Computed values

According to r²SCANh, TiSiC2 [R3m] has a calculated band gap of 2.08 eV.

According to PBEsol, CaAl2Si2-type BaMg2As2 has a calculated band gap of 1.03 eV.